| Compound | Case | Method | Remark | Result |
|---|---|---|---|---|
| amorphous SiO2 with 4.1 OH per 100 Å² of surface | ZrCl4 adsorbed, in-plane cell area 1.45 nm² | transition-state theory on HSE06-D3(BJ)//r²SCAN+rVV10 | not checked against measurements; one patch of a glass that a learned potential made; the slab has a lower form | Arrhenius E_des for intact molecular desorption at 250 °C 1.24 eV; lg(k_des/s⁻¹), molecular desorption, T = 150 °C 2.5; lg(k_des/s⁻¹), molecular desorption, T = 250 °C 5.4; lg(k_des/s⁻¹), molecular desorption, T = 350 °C 7.3; lg(k_des/s⁻¹), molecular desorption, T = 450 °C 8.7 |
| bare TiN(100) | MoO2Cl2 adsorbed on a full inhibitor layer of benzenethiol (bound by PhSH → C6H5S* + ½ H2; 2.8 per nm²), less one molecule per cell,, 1.78 nm² cell | transition-state theory on rev-vdW-DF2//r²SCAN+rVV10 | not checked against measurements; its electronic state is in doubt; with estimated vibrations | Arrhenius E_des for intact molecular desorption at 400 °C 3.46 eV; lg(k_des/s⁻¹), molecular desorption, T = 250 °C -14.3; lg(k_des/s⁻¹), molecular desorption, T = 400 °C -6.8; lg(k_des/s⁻¹), molecular desorption, T = 550 °C -2.1 |
| clean Mo(110) surface | MoCl5 adsorbed on a full inhibitor layer of ethanethiol (bound by EtSH → C2H5S* + ½ H2; 5.9 per nm²), in-plane cell area 1.54 nm² | transition-state theory on optB88-vdW//r²SCAN+rVV10 | not checked against measurements; each molecule is taken to wait as the bound ion; the adsorbed precursor is ionized, so this holds only at about one per cell; with estimated vibrations | Arrhenius E_des for intact molecular desorption at 400 °C 2.21 eV; lg(k_des/s⁻¹), molecular desorption, T = 250 °C -4.5; lg(k_des/s⁻¹), molecular desorption, T = 400 °C 0.3; lg(k_des/s⁻¹), molecular desorption, T = 550 °C 3.3 |
| clean W(110) surface | SiH2I2 adsorbed on a full inhibitor layer of butanethiol (bound by BuSH → C4H9* + S* + ½ H2; 2.7 per nm²), less one molecule per cell,, in-plane cell area 1.48 nm² | transition-state theory on r²SCAN+rVV10 | not checked against measurements; with estimated vibrations | Arrhenius E_des for intact molecular desorption at 400 °C 3.08 eV; log10 of the frequency factor for molecular desorption in s⁻¹ at 400 °C 17.3; lg(k_des/s⁻¹), molecular desorption, T = 250 °C -12.4; lg(k_des/s⁻¹), molecular desorption, T = 400 °C -5.8; lg(k_des/s⁻¹), molecular desorption, T = 550 °C -1.6 |